HSE gives the (001) surface of C24H24Cl6Cu2N4O8 (P-1) (ending in H (out of CuO2H3) over C, N, H (out of CH), CCl, half a plane of H and N, from the bulk band edges) an E_vac − E_VBM of 6.65 eV.

r²SCAN gives a (0001)-oriented surface of OSb2Sr2Zn2 (P63/mmc, no. 194) (top layer SrO, then Zn, from the bulk band edges) an E_vac − E_VBM of 2.00 eV.

r²SCAN+rVV10 predicts that a (112)-oriented surface of ordered InAs0.5P0.5 (P-4m2, no. 115) (top layer In2AsP, then In2AsP, from the bulk band edges) has an E_vac − E_VBM of 5.21 eV.

HSE predicts that a (02-27)-oriented surface of Ba3In4O9 (R32, no. 155) (top layer BaIn2O3 (out of Ba3In4O7), then O, from the bulk band edges) has an E_vac − E_VBM of 5.46 eV.